Simulation summary

tetragonal Al2MgSiZn (space group I4mm, no. 107), uniaxial strain ∥ [110]: +3%, transverse dimensions constant; vdW-DF2; density of states within about 0.2 eV of the Fermi level 0.324 states/eV per atom
trigonal SeTe5Ti2Zr (space group P3m1, no. 156); r2SCAN+rVV10; density of states within about 0.2 eV of the Fermi level 0.387 states/eV per atom
trigonal Ag3Co2Ni (space group P3m1, no. 156), (0001)-plane biaxial strain: +2%; PBEsol; density of states within about 0.2 eV of the Fermi level 1.048 states/eV per atom; spin polarisation near the Fermi level -69.45 %; largest spin moment on one atom 1.798 μB; mean in-plane stress, positive in tension 5.514 GPa
monoclinic GeIn2Se4Sn (space group P2/m, no. 10); PBEsol; density of states within about 0.2 eV of the Fermi level 0.443 states/eV per atom
tetragonal AlCu4Y5 (space group P4/mmm, no. 123), at the lattice parameters of Sc5Cu4Al; OFR2; density of states within about 0.2 eV of the Fermi level 0.489 states/eV per atom
trigonal Mo4Ta2W3 (space group P-3m1, no. 164); PBEsol+SOC; density of states within about 0.2 eV of the Fermi level 0.438 states/eV per atom
orthorhombic BaSiZn2 (space group Pmmn, no. 59); r2SCAN; density of states within about 0.2 eV of the Fermi level 0.368 states/eV per atom; shear modulus (Hill average) 31.58 GPa; Young's modulus (Hill average) 78.39 GPa; energy relative to the R3m structure 3.06 meV/atom; Poisson's ratio (Hill average) 0.241; longitudinal speed of sound in a polycrystal 4.099 km/s
tetragonal Hf4MgN5 (space group I4/m, no. 87); WC; density of states within about 0.2 eV of the Fermi level 0.204 states/eV per atom
tetragonal Pt4S (space group P-421c, no. 114), under 2.5 GPa; rMS-RPBEl; density of states within about 0.2 eV of the Fermi level 0.485 states/eV per atom
tetragonal CaNiSn (space group P4/nmm, no. 129), uniaxial strain ∥ [001]: +2%, transverse dimensions constant; HLE17; density of states within about 0.2 eV of the Fermi level 0.736 states/eV per atom
rhombohedral AlCu3Ni3Rh (space group R3m, no. 160); mBEEF; density of states within about 0.2 eV of the Fermi level 0.730 states/eV per atom
tetragonal WZn2Zr5 (space group I4/mmm, no. 139), under biaxial strain of -3% in the (110) plane, other dimensions fixed; r2SCAN; density of states within about 0.2 eV of the Fermi level 0.967 states/eV per atom; energy relative to the unstrained cell 25.37 meV/atom; mean in-plane stress, positive in tension -7.557 GPa
monoclinic Ba2CuPt (space group P21/m, no. 11); OFR2; density of states within about 0.2 eV of the Fermi level 0.615 states/eV per atom
TaAg2Al5 (space group I4/mmm); r2SCAN; density of states within about 0.2 eV of the Fermi level 0.301 states/eV per atom; shear modulus (Hill average) 58.14 GPa; Young's modulus (Hill average) 146.9 GPa; elastic constant C11 189.4 GPa; elastic constant C12 99.01 GPa; elastic constant C13 67.67 GPa
hexagonal AlAu2Zr (space group P63/mmc, no. 194), (0001)-plane biaxial strain: -1.6%; LDA; density of states within about 0.2 eV of the Fermi level 0.542 states/eV per atom; energy relative to the unstrained cell 8.121 meV/atom; mean in-plane stress, positive in tension -4.589 GPa
rhombohedral Al2C3V5 (space group R-3m, no. 166), sheared by +4.5% between the [1-100] and [11-20] axes; r2SCAN+D3(BJ)-ATM; density of states within about 0.2 eV of the Fermi level 0.497 states/eV per atom